DFT results

derived from the Boltzmann equation for a metal (on r2SCAN's electron-phonon coupling, with PBEsol's spin-orbit correction) run on OsIr₃Al₄ (space group Im3̄m), spin-orbit: if heavy finished: electron thermal conductivity ke at T = 300 K = 313 W m⁻¹ K⁻¹